{"formula": "amorphous InGaZnO4 (cooled at 3 K/ps)", "case": "O atom (neighbours Zn at 1.90 Å (which has 3 O), In at 2.19 Å (5 O), Zn at 2.22 Å (5 O), In at 2.25 Å (6 O); 3.28 Å from the defect) at an O vacancy (charge +1; the missing O was bonded to 2 In, 1 Ga and 1 Zn; nearest metals Zn at 1.8 Å, In at 2.0 Å, Ga at 2.1 Å, In at 3.1 Å and Ga at 3.6 Å)", "xc": "LAK on r²SCAN geometries", "remark": "a learned potential made the glass; it may ionize in a larger cell; this form is never the stable one in HSE06", "s-like net spin within the atom's PAW radius [electrons]": 0.004, "l = 1 projected spin population in the atom's PAW augmentation sphere [electrons]": 0.041}
{"formula": "amorphous gallium-zinc oxide (1:1 Ga:Zn)", "case": "Zn atom (neighbours O at 1.93, 1.98, 1.99, 2.30 and 2.37 Å; H at 1.68 Å; nearest metal Zn at 3.00 Å; 1.68 Å from the defect) at interstitial H (charge 0; as H on metal; nearest metals Zn at 1.7 Å, Zn at 2.4 Å, Ga at 2.6 Å, Zn at 2.9 Å and Ga at 3.0 Å)", "xc": "DFT (r2SCAN)", "remark": "a learned potential made the glass; this form is never the stable one in HSE06", "s-like net spin within the atom's PAW radius [electrons]": -0.011, "l = 1 projected spin population in the atom's PAW augmentation sphere [electrons]": 0.007, "on-site d spin population (PAW sphere) [electrons]": 0.105}